Simulation summary

NiCu₄ (#166) | r²SCAN | C_abs/V of a small sphere in water (400–700 nm): 22 μm²/μm³ | C_abs/V of a small sphere in water (700–1350 nm): 3.5 μm²/μm³